Computed values

[SCAN] ordered Ge0.5Sn0.5I2, atomically thin sheet: ionisation energy = 6.06 eV
[LDA] SrLaAlO4 in No. 107: volume = 12.2 Å³ per atom
[PBE] La4PdNiO8 in No. 12, pressure: 4.5 GPa (remark: not the ground state): DOS within ~0.4 eV of EF = 0.138 states/eV per atom, spin polarisation near the Fermi level = -16.19 %, largest on-site spin moment = 0.967 μB
[WC] GaN in No. 194: theoretical minimum vertical band gap = 1.663 eV [measured: GaN (2H, P63mc): band gap 3.4 eV]